DFT results

* AlH2(CH3) adsorbed on Al-terminated D023-ZrAl3(110): optB88-vdW//rev-vdW-DF2 (remark: the same calculation in rev-vdW-DF2 missed its lab check) adsorbate binding energy (negative = attractive) -2.16 eV, energy of formation from Al(s), CH$_{4}$(g) and H$_{2}$(g) -0.75 eV
* Ir (Fm-3m), step along [001] on the (110) surface, unreconstructed, one layer high: PBEsol (remark: not checked against measurements; not converged with the slab's thickness or the k-mesh; not resolved from the numerical error) A in the step energy per length β(w) = β$_{0}$ + A/w² (w = terrace width) 371 meV Å